Calculated properties

r2SCAN predicts that Ti3Ni3GeSi2 (space group P-62m) has a reflectivity for light of wavelength 450 nm of 46 %, a reflectivity for light of wavelength 550 nm of 51 %, a reflectivity for light of wavelength 633 nm of 50 % and a reflectivity for light of wavelength 650 nm of 50 %.
r2SCAN gives CaPtAl6 (space group P4/mmm) a reflectivity for light of wavelength 450 nm of 55 %, a reflectivity for light of wavelength 550 nm of 54 %, a reflectivity for light of wavelength 633 nm of 48 % and a reflectivity for light of wavelength 650 nm of 47 %.
r2SCAN gives Y4AgSeS2 (space group P2/m) a reflectivity for light of wavelength 450 nm of 37 %, a reflectivity for light of wavelength 550 nm of 47 %, a reflectivity for light of wavelength 633 nm of 49 % and a reflectivity for light of wavelength 650 nm of 50 %.
r2SCAN predicts that MnRhPdAl (space group I-4m2) has a reflectivity for light of wavelength 450 nm of 56 %, a reflectivity for light of wavelength 550 nm of 58 %, a reflectivity for light of wavelength 633 nm of 57 % and a reflectivity for light of wavelength 650 nm of 57 %.